Q: What does MVS give for Co$_{2}$CrGe Heusler alloy (-4.5% biaxial strain in the (110) plane, other dimensions held)?
A: The net spin moment is 1.00 Bohr magnetons per atom.

Task: estimate the SCAN result for CoRu$_{2}$Si [F$\bar{4}$3m].
Answer: net spin moment 1.00 Bohr magnetons per atom

Task: estimate the BLYP result for Co$_{2}$Pt$_{3}$Mo$_{3}$ [Pmm2] (+1.5% shear strain between [001] and [100]).
Answer: net spin moment 0.35 Bohr magnetons per atom

Task: estimate the r2SCAN result for Au$_{2}$TiHf [C2/m] (+1.2% uniaxial strain along [100]).
Answer: net spin moment 0.41 Bohr magnetons per atom

Task: estimate the r2SCAN result for CuK$_{4}$P$_{2}$ [R$\bar{3}$m].
Answer: net spin moment 0.14 Bohr magnetons per atom

Q: What does r2SCAN+D3(BJ) give for V$_{4}$SeS$_{3}$Te$_{4}$ [Cm]?
A: The net spin moment is 0.42 Bohr magnetons per atom.

Q: What does PBEsol give for Pt$_{6}$CoCr [P4mm] (-2% biaxial strain in the (001) plane)?
A: The net spin moment is 0.00 Bohr magnetons per atom.

Q: What does HSE06 give for In$_{3}$AuPt$_{2}$Gd$_{3}$ [P$\bar{6}$2m]?
A: The net spin moment is 2.40 Bohr magnetons per atom.

Q: What does HSE06 give for Pd$_{6}$CrW [Pmm2] (on the lattice of WCrNi6)?
A: The net spin moment is 0.00 Bohr magnetons per atom.

Q: What does LDA give for CoFeV$_{2}$ [P4/mmm]?
A: The net spin moment is 0.58 Bohr magnetons per atom.

Q: What does rev-vdW-DF2 give for CrTe$_{3}$ [P2$_{1}$/m]?
A: The net spin moment is 0.46 Bohr magnetons per atom.

Q: What does PBEsol give for Ni$_{7}$Ta [Fm$\bar{3}$m] (-1.5% uniaxial strain along [110]) (remark: doubtful)?
A: The net spin moment is 0.06 Bohr magnetons per atom.

Q: What does r2SCAN give for CuMnHf$_{4}$ [P4/mmm]?
A: The net spin moment is 0.37 Bohr magnetons per atom.

Task: estimate the r2SCAN+rVV10 result for Ag$_{2}$Au$_{5}$V [I4/mmm].
Answer: net spin moment 0.34 Bohr magnetons per atom

Q: What does r2SCAN give for ZnCoMn$_{2}$ [F$\bar{4}$3m] (remark: not the ground state)?
A: The net spin moment is 2.08 Bohr magnetons per atom.

Task: estimate the PBEsol result for AuPd$_{3}$Fe [Cmcm] (on the lattice of FePd3Cu).
Answer: net spin moment 0.80 Bohr magnetons per atom

Task: estimate the PBEsol result for Eu2Zn2SiGe [P-6m2].
Answer: net spin moment 2.33 Bohr magnetons per atom

Q: What does r2SCAN give for IrMnZr [Imma] (+1.5% biaxial strain in the (001) plane, other dimensions held)?
A: The net spin moment is 0.00 Bohr magnetons per atom.

Q: What does N12 give for FeIr$_{3}$ [Cmcm]?
A: The net spin moment is 0.00 Bohr magnetons per atom.

Q: What does LDA give for In$_{5}$FeY [P4/mmm] (remark: not the ground state)?
A: The net spin moment is 0.16 Bohr magnetons per atom.

Task: estimate the r2SCAN result for InCu$_{6}$V [P4/mmm] (on the lattice of VPd6In).
Answer: net spin moment 0.32 Bohr magnetons per atom

Q: What does r2SCAN-L give for MnPtCu2 [I4/mmm] (spins parallel)?
A: The net spin moment is 1.06 Bohr magnetons per atom.

Task: estimate the HISS result for CdCr$_{2}$C [R3m] (remark: doubtful: the cell isn't fully relaxed).
Answer: net spin moment 1.67 Bohr magnetons per atom

Q: What does LDA give for ReCo3 [P63/mmc]?
A: The net spin moment is 0.00 Bohr magnetons per atom.